Computed values

Compound  Symmetry  System  Functional  Remark  Result
In<sub>3</sub>Ga<sub>5</sub>Sb<sub>8</sub>  No. 156  neutral Sb monovacancy (VSb) (site 8 of 8), relative to the pure elements, supercell of 48 atoms  r2SCAN meta-GGA  doubtful  formation energy 2.1 eV
ScHCl  R-3m  -  r2SCAN+D3(BJ)  -  lattice constant a 3.467 Å; lattice constant c 26.30 Å
MgIn<sub>2</sub>GeO<sub>6</sub>  No. 146  N on the O site (NO) (site 2 of 2), 1-in-24 replacement  DFT-LDA  -  net spin moment of the cell 1 μB; largest spin moment on one atom 0.663 μB
YAgS<sub>2</sub>  No. 62  neutral Ag monovacancy (VAg), 32-atom supercell  GGA-PBEsol  -  mean outward shift of the defect site's first shell of neighbours -0.076 Å; largest shift of a host atom 0.195 Å
BiTeO4  P1  I substituting for Te (3-fold site), 1 in 8  r2SCAN meta-GGA  doubtful  net spin moment of the cell 0.333 μB; largest spin moment on one atom 0.053 μB
TlInTiF<sub>6</sub>  No. 8  neutral F monovacancy (VF) (site 3 of 4), 36-atom supercell  HSEsol  -  theoretical widest gap near the Fermi level 2.366 eV; theoretical gap between filled and empty levels 0.743 eV; net spin moment of the cell 1 μB; largest spin moment on one atom 0.710 μB
LaRhSi<sub>2</sub>  No. 63  (001) facet, thickness t = 6.3 Å  GGA-PBEsol  -  surface energy 1.4 J/m²
FeNiSe<sub>4</sub>  No. 12  nanosheet, 1-layer slab  DFT-LDA  -  work function 5.4 eV
Pd<sub>2</sub>B  No. 58  (001) facet, thickness t = 4.7 Å  r2SCAN meta-GGA  -  density of states within about 0.2 eV of the Fermi level 0.441 states/eV per atom
Ca<sub>9</sub>Te<sub>2</sub>SeC<sub>9</sub>  No. 189  -  r2SCAN meta-GGA  doubtful  electron effective mass 1.19 electron masses
orthorhombic KCNS  -  (010) facet, thickness t = 9.9 Å  revTPSS  -  electron affinity 1.6 eV
SrLaIr<sub>2</sub>Ge<sub>4</sub>  No. 38  (010) facet, thickness t = 11.0 Å  GGA-PBEsol  -  density of states within about 0.2 eV of the Fermi level 0.581 states/eV per atom
InTaO<sub>3</sub>  No. 12  -  r2SCAN meta-GGA  doubtful  hole mass (harmonic mean over directions) 1.683 m_e
Fe<sub>6</sub>Co<sub>5</sub>Pt  No. 164  Al on the Fe site (AlFe) (next to 8 Co and 6 Fe), 1-in-18 replacement  HSE06 hybrid DFT  -  density of states within about 0.4 eV of the Fermi level 0.245 states/eV per atom; spin polarisation near the Fermi level -18.77 %; net spin moment of the cell 87.04 μB; largest spin moment on one atom 3.558 μB
ZrNbNO<sub>3</sub>  No. 4  -  HSE06 hybrid DFT  -  volume 11 Å³ per atom
Ir4Pt4Cu5Ni  P1  -  r2SCAN meta-GGA  -  mean distance from Ni to its 12 nearest neighbours 2.661 Å